Computed values

[r2SCAN] orthorhombic AlHfBO₅ in P2₁2₁2₁, orthorhombic: formation energy from the elements = -3.18 eV/atom
[r2SCAN] tetragonal BaGeAs₂ in I-42d, tetragonal: formation energy from the elements = -0.71 eV/atom
[r2SCAN] orthorhombic NiAlGe₂ in Cmmm, orthorhombic: formation energy from the elements = -0.31 eV/atom
[r2SCAN+rVV10] orthorhombic Fe₂CO₂F₆ in Ima2, orthorhombic: formation energy from the elements = -2.25 eV/atom
[r2SCAN] tetragonal MgMnRhSn in I-4m2, tetragonal: formation energy from the elements = -0.36 eV/atom
[r2SCAN] tetragonal Ta₇Si in P4/mbm, tetragonal: formation energy from the elements = -0.13 eV/atom
[r2SCAN] tetragonal Li₂AuF₆ in P4₂/mnm, tetragonal: formation energy from the elements = -2.03 eV/atom
[r2SCAN+U] NiPdF4 in P-421m: formation energy from the elements = -1.85 eV/atom
[r2SCAN+rVV10] monoclinic NbRuS₄ in C2/m, monoclinic: formation energy from the elements = -0.87 eV/atom
[r2SCAN] tetragonal La₄FeCo₂NiSi₄ in P-42m, tetragonal: formation energy from the elements = -0.63 eV/atom
[r2SCAN] orthorhombic Li₂Zn₃P₂H₂ in Pmm2, orthorhombic: formation energy from the elements = -0.38 eV/atom
[r2SCAN] monoclinic VZnC in C2/m, monoclinic: formation energy from the elements = -0.33 eV/atom
[r2SCAN] SrSnNbN3 in P-3m1: formation energy from the elements = -0.72 eV/atom
[r2SCAN] trigonal Cs₃(TeO₃)I in P3, trigonal: formation energy from the elements = -1.61 eV/atom
[PBEsol] TiGe in Pnma: formation energy from the elements = -0.67 eV/atom
[r2SCAN+U+rVV10] monoclinic molybdenum pentafluoride (MoF₅) in C2/m, monoclinic: formation energy from the elements = -2.62 eV/atom [measured: formation enthalpy = -1387.4 kJ/mol (monoclinic, 298 K)]
[r2SCAN] monoclinic WMo₂N in C2/m, monoclinic: formation energy from the elements = -0.22 eV/atom
[r2SCAN+rVV10] triclinic ZnAu₃GaSe₄ in P1, triclinic: formation energy from the elements = -0.28 eV/atom
[r2SCAN+rVV10] AlGeTe in R-3m: formation energy from the elements = -0.33 eV/atom
[r2SCAN] tetragonal V₄CrRh in P4₂/mmc, tetragonal: formation energy from the elements = -0.19 eV/atom
[r2SCAN] monoclinic BaCaS₂ in C2/m, monoclinic: formation energy from the elements = -2.37 eV/atom
[r2SCAN+rVV10] CuSn3As5 in P-1, no spin: formation energy from the elements = -0.03 eV/atom
[r2SCAN+rVV10] trigonal Li₅MgSbTe₂ in P3m1, trigonal: formation energy from the elements = -1.00 eV/atom
[r2SCAN+rVV10] monoclinic Fe₃Ni₃Sb₄ in Pm, monoclinic: formation energy from the elements = -0.15 eV/atom
[r2SCAN] hexagonal YTa₃N₆ in P6₃/m, hexagonal: formation energy from the elements = -1.34 eV/atom
[r2SCAN] tetragonal Mn₂IrPd in I4/mmm, tetragonal: formation energy from the elements = -0.33 eV/atom
[r2SCAN] perovskite SrVO₃: formation energy from the elements = -3.04 eV/atom
[r2SCAN+rVV10] monoclinic Rh₂Al₂Bi in P2₁/m, monoclinic: formation energy from the elements = -0.89 eV/atom
[r2SCAN] cubic MgAu₂Al in Fm-3m, cubic: formation energy from the elements = -0.48 eV/atom
[r2SCAN+rVV10] WSb2Se5 in P1: formation energy from the elements = -0.37 eV/atom
[r2SCAN] orthorhombic Hf₅B₂ in Cmc2₁, orthorhombic: formation energy from the elements = -0.45 eV/atom
[r2SCAN] orthorhombic V₄MnNi₁₀ in Immm, orthorhombic: formation energy from the elements = -0.20 eV/atom